DFT results

Q: What does DFT (r2SCAN) give for L21 GdAu2In?
A: The lightness (L*) is 85, the a* is -6, the CIELAB b* is 16 and the CIE 1976 a,b chroma is 17.

Q: What does DFT (r2SCAN) give for La2Pt3Zn4In [#115]?
A: The lightness (L*) is 78, the a* is 2, the CIELAB b* is 9 and the CIE 1976 a,b chroma is 9.

Task: estimate the DFT (r2SCAN) result for Ga2Al [#123].
Answer: lightness (L*) 93, a* 2, CIELAB b* 6 and CIE 1976 a,b chroma 6

Q: What does DFT (r2SCAN) give for CaRhZn [Pnma]?
A: The lightness (L*) is 79, the a* is 0.00, the CIELAB b* is 1 and the CIE 1976 a,b chroma is 1.

Q: What does DFT (r2SCAN) give for Pd6Ag2Au [Fmmm]?
A: The lightness (L*) is 83, the a* is 0.00, the CIELAB b* is 6 and the CIE 1976 a,b chroma is 6.

Task: estimate the DFT (r2SCAN) result for Nb3CoAl3Ge2 [#189].
Answer: lightness (L*) 80, a* -1, CIELAB b* 7 and CIE 1976 a,b chroma 7

Task: estimate the DFT (r2SCAN) result for Ca2AuZnSn2 [P-6m2].
Answer: lightness (L*) 83, a* -7, CIELAB b* 11 and CIE 1976 a,b chroma 13

Task: estimate the DFT (r2SCAN) result for Ca2NiZn [#11].
Answer: lightness (L*) 82, a* -1, CIELAB b* 3 and CIE 1976 a,b chroma 3